Calculations on the gas-phase reaction Hf(OMe)4(NH3) → Hf(OMe)4 + NH3 with a collision-limit estimate on PBE0-D3(BJ) (remark: not checked against measurements) yield a log10 of an upper bound on the high-pressure rate constant in s⁻¹ (200 °C) of 10.3, a log10 of an upper bound on the high-pressure rate constant in s⁻¹ (300 °C) of 11.3 and a log10 of an upper bound on the high-pressure rate constant in s⁻¹ (400 °C) of 12.0. Calculations on CH3I adsorbed on Al-terminated γ-TiAl(110) with rev-vdW-DF2 (remark: this method missed its lab check) yield an adsorption energy (negative if bound) of -0.42 eV and a formation energy (against CH4(g), HI(g) and H2(g)) of 0.24 eV. With harmonic transition-state theory on rev-vdW-DF2, we obtain for Ir(acac)2(ad) → Ir(CH3C(O)CC(CH3)O)(acac)(ad) + H(ad) on the (211) face of iridium (acac: acetylacetonate) (remark: this method missed its lab check on barriers) a log10 of the forward rate constant in s⁻¹ (200 °C) of 6.8, a log10 of the forward rate constant in s⁻¹ (300 °C) of 8.0, a log10 of the forward rate constant in s⁻¹ (400 °C) of 8.9 and a log10 of the backward rate constant in s⁻¹ (300 °C, per site at unit coverages) of 1.0. With r²SCAN with HSE06 band edges, we obtain for Mo_{i} in ordered Ga0.125Al0.875N (space group Cm) (ordered alloy, under the most favorable growth conditions for the defect, Δμ_Mo = -0.16 eV relative to the elemental phase) (remark: a lower state may be missing; the defect may not keep this charge in a larger cell; not checked against measurements) a formation energy with Fermi level at valence band top (charge -3) of 26.44 eV. Calculations on an O atom (neighbours In at 2.11 Å (which has 6 O), In at 2.16 Å (6 O), In at 2.17 Å (6 O), In at 2.21 Å (6 O)) in low-density a-InGaZnO4 model with ρ = 5.53 g·cm⁻³ (undefected host, quenched structure no. 6) with HSE06 ΔSCF on r²SCAN geometries (remark: not checked against measurements; a learned potential made the glass) yield a core-level O 1s binding-energy shift (relative to its element's mean in the defect-free film) of -0.11 eV. With ωB97M-V/C-PCM//B3LYP-D4, we obtain for Ge-S bond breaking by H2O in the water-solvated GeH2(OH)-SGeH3 cluster model of GeS2 (3 additional explicit water molecules, pure water, associative mechanism) (remark: this method missed its lab check; the change with temperature is unreliable; rough, as its top isn't a saddle) a log10 of the Eyring rate per bond in s⁻¹ (80 °C, in pure water) of -3.2 and a log10 of the Eyring rate per bond in s⁻¹ (160 °C, in pure water) of -1.9. With r2SCAN, we obtain for an O atom (bonded to 4 Zn at 1.94 to 2.22 Å) in amorphous ternary oxide containing indium and zinc in a mole ratio of 1 to 3 (undefected host, quenched structure no. 2) (remark: such values missed their lab check; a learned potential made the glass) a quadrupole coupling C_Q of ¹⁷O of 3.01 MHz and a field-gradient asymmetry η of 0.37. With r2SCAN, we obtain for zirconium-doped tetragonal HfO2 (P42/nmc) at 25% cation substitution, dopants stacked in consecutive adjacent cation planes normal to the polar structure's b axis (Hf24Zr8O64 periodic cell, no epitaxial constraint, relaxed lattice) (remark: not checked against measurements) a mean optical permittivity of 4.82. With ωB97M-V//ωB97X-D3(BJ), we obtain for gaseous IrOF2 (name: difluorooxoiridium) a Ir 5d share of the extra electron's orbital in the relaxed anion of 42 %, a Ir 6s share of the extra electron's orbital in the relaxed anion of 27 %, a O 2p share of the extra electron's orbital in the relaxed anion of 16 %, a F 2p share of the extra electron's orbital in the relaxed anion of 13 % and a root-mean-square radius of the extra electron's orbital in the relaxed anion of 1.5 Å. With LAK + Boltzmann transport with a constant relaxation time, we obtain for AlB2-type HfB2 (space group P6/mmm) (r2SCAN structure) (remark: the same calculation in r2SCAN missed its lab check on Hall coefficients for a constant mean free path) an ordinary weak-field Hall coefficient at 295 K (negative if electron-like) (field along a) of -18.3 ×10⁻¹⁰ m³/C, an ordinary weak-field Hall coefficient at 295 K (negative if electron-like) (field along c) of -10.5 ×10⁻¹⁰ m³/C and an ordinary weak-field Hall coefficient at 295 K (negative if electron-like) (averaged over directions) of -15.7 ×10⁻¹⁰ m³/C. With r2SCAN, we obtain for an extra Ru atom in borophosphosilicate glass with three B and two P to 14 Si (charge 0, mean over cells' lowest sites) (remark: the glass is a bond-switching model) a Bader charge of Ru of 0.52 e and a net spin moment of 2 μB. Calculations on La_{Ga} in GaN (gallium nitride) (direction-averaged, at a neutral defect density of 1e20 cm^-3) with PBEsol (partly with r²SCAN force constants) + T-matrix and Boltzmann transport (remark: the same calculation in r2SCAN missed its lab check; from a small supercell, whose images affect the defect strongly) yield a reduction of the lattice thermal conductivity at 300 K of 61 % and an added thermal resistivity at 300 K of 7.0 m K/kW.